DFT results

second intermediate state on the reaction path for In–As bond rupture by HBr in water-solvated InCl$_2$(H$_2$O)-AsH$_2$ (cluster model for InAs), 3 further explicit waters, etchant at 1 mol/L, its parts already together, a path on which the metal first binds the new group; at this point: with the bond whole and a new group other than water on the metal; B3LYP-D4/C-PCM; r(In–As_leaving) 2.777 Å; In-Br bond length (entering group) 2.653 Å; angle of the new bond relative to the bond to the leaving group 91 °
baddeleyite (zirconium(IV) oxide), Bi-on-Zr substitution (Bi$_{\mathrm{Zr}}$), chemical potentials referenced to the elemental phases; rev-vdW-DF2 with HSE06 band edges (remark: not checked against measurements); formation energy (E$_F$ = E$_g$/2) 7.68 eV; ground-state defect charge for E$_F$ − E$_V$ = E$_g$/2 -1 e
pristine Mo(110), MoO2Cl2 adsorbed on a full inhibitor layer of bis(dimethylamino)dimethylsilane (bound by SiMe2(NMe2)2 → SiC6H17N2* + ½ H2; 2.0 per nm²), 1.54 nm² slab cell, gas phase at 10 Pa; transition-state theory on rev-vdW-DF2//r2SCAN+rVV10 (remark: not checked against measurements; the adsorbed precursor is ionized, so this holds only at about one per cell; with estimated vibrations); log10 θ$_{eq}$ of the intact molecule at 400 °C, neglecting reactions -4.7
gas-phase reaction InMe2(NC4H8) → InMe2 + NC4H8, NC4H8: pyrrolidino; ωB97M(2)//PBE0-D3(BJ) (remark: not checked against measurements); bond dissociation enthalpy at 298 K 267.1 kJ/mol
TS of the addition channel leading to Mo(HCOO)(OH)Br$_2$ in the gas-phase reaction of MoO$_2$Br$_2$ with HCHO, reaction step 2 of 2 on the singlet potential energy surface; ωB97X-D3(BJ); unsigned imaginary frequency ν$_i$ 1697 cm^-1; Mo···C separation in the additional bonding contact between the reactants 2.37 Å; Mo–C Mayer BO (additional inter-reactant bond) 0.20; Mo···O separation in the additional bonding contact between the reactants 1.98 Å; Mo–O Mayer BO (additional inter-reactant bond) 0.87; total Hirshfeld charge of the reactant 1 fragment 0.00 e
a-InGaZnO$_4$ (low density, 5.24 g/cc), O atom (bonded to 1 In, 1 Ga and 2 Zn at 1.85 to 2.51 Å), pristine, quenched model 6; DFT (r2SCAN) (remark: such values missed their lab check; a learned potential made the glass); ¹⁷O quadrupole coupling constant (C_Q) 1.50 MHz; η (EFG) 0.43
NiBr(NH$_2$) → Ni(NH$_2$) + Br (gas phase); B2GP-PLYP-D3(BJ)//ωB97X-D3(BJ) (remark: not checked against measurements; spin-contaminated; an electronic state is unsure); D_0 4.10 eV
gas-phase reaction Cu(hfac)2(NCMe) → Cu(hfac)2 + MeCN, NCMe: acetonitrile, hfac: hexafluoroacetylacetonato; a collision-limit estimate on r2SCAN-D4//PBE0-D3(BJ) (remark: not checked against measurements; at the collision or kT/h limit); upper-bound log10 k(p→∞) at 300 °C, with k in s⁻¹ 13.1
Ti- and O-deficient CaTiO$_3$ perovskite (1 V_Ti and 2 V_O in 8 formula units), lowest-energy configuration found, zero stress, space group P1, pseudocubic axes a ≤ b ≤ c, single-domain response at 0 K and constant strain; DFT-PBEsol (remark: the same calculation in r2SCAN+rVV10 missed its lab check; the cell is polar, so this may be a frozen ferroelectric's response; r2SCAN+rVV10 overestimates undoped CaTiO3's permittivity); lowest principal value of the static dielectric constant κ 69.5; middle eigenvalue of the static dielectric tensor 82.5; largest principal zero-frequency dielectric constant 91.0
magnesium monoxide (Fm$\bar{3}$m), Tc-on-Mg substitution (Tc$_{\mathrm{Mg}}$), charge-state-specific ground-state geometry; DD-r2SCAN (remark: not checked against measurements); (2+/+) defect level above the top of the valence band 3.97 eV; pressure derivative of the (+2/+1) level position above the valence-band maximum -12 meV/GPa; pressure coefficient of E$_C$ − ε(+2/+1) 77 meV/GPa
gas-phase dissociative electron attachment e⁻ + AlH3(NHMe2) → AlH3⁻ + HNMe2; CCSD(T)//ωB97X-D3(BJ) (remark: not checked against measurements); thermochemical threshold at 0 K 1.02 eV
a-In-Ga-O (In:Ga = 1:5) containing an H_i defect, number of atoms: 180, sample index: 6; HSE06 + transition-state theory with r2SCAN prefactors (remark: a learned potential made the glass; the activation energy is too high, to judge by measurements); E$_a$ of defect diffusion in charge state +1, 100–400 °C 1.53 eV; log10 of the Arrhenius prefactor of the diffusivity in cm²/s for charge +1 between 100 and 400 °C -1.5